Formula	Space group	Case	Method	Result
corundum (aluminum oxide)	-	N-on-O substitution complexed with a vacancy on the O sublattice, in the q = +1 charge state	DFT (r2SCAN)	Al Bader charge (mean of 2 atoms, 1.6 Å from defect centre) 2.46 e; Bader atomic charge at a single O site (distance to defect centre: 2.2 Å) -1.68 e; Bader atomic charge at a single Al site (distance to defect centre: 2.3 Å) 2.50 e; O Bader charge (mean of 2 atoms, 2.4 Å from defect centre) -1.69 e; Bader atomic charge at a single Al site (distance to defect centre: 2.5 Å) 2.48 e; O Bader charge (mean of 2 atoms, 2.9 Å from defect centre) -1.68 e
Os	P63/mmc	Al migration by the vacancy mechanism, on Os's site, paired with a vacancy of Os	DFT (r2SCAN)	q_Bader(Al) at the transition state 2.24 e; magnetic moment of Al at the transition state 0.0 μB; V_rel (saddle point) -1.5 Å^3; shortest Al–Os separation in the transition-state geometry 2.46 Å
zinc(II) selenide	F4̄3m	Al_Zn at the (111) intrinsic stacking fault, in the q = +1 charge state	DFT (r2SCAN)	net atomic charge of Al from Bader analysis, site nearest the fault plane 2.25 e; shortest interatomic distance from Al at the site adjacent to the fault plane (closest site) 2.417 Å; aluminum Bader net charge away from the fault (bulk-like site) 2.24 e; shortest bond length of Al in the bulk-like region away from the fault 2.415 Å
alpha-quartz SiO2	P3221	Al on Si's site next to S on O's site, charge +1, atom: Al with 4 O at 1.68 to 1.96 Å, part of the defect	DFT (r2SCAN)	net Bader charge on Al in the ground state 2.49 e